According to PBEsol+SOC, Fe2Co [I4/mmm, no. 139] has a density of states within about 0.2 eV of the Fermi level of 0.564 states/eV per atom, a largest spin moment on one atom of 2.619 μB and a largest orbital moment on one atom, in size of 0.070 μB.
At the PBEsol level, Ni2PtAg3Bi6 [R-3, no. 148] shows a density of states within about 0.4 eV of the Fermi level of 0.405 states/eV per atom, a shear modulus (Hill average) of 26.12 GPa, a Young's modulus (Hill average) of 71.11 GPa, a highest zone-centre vibration of the computed cell of 173.7 cm⁻¹, an energy of mixing from PtAgBi2 and NiAgBi2 in the P-3m1 structure of 1.573 meV/atom and a Poisson's ratio (Hill average) of 0.361.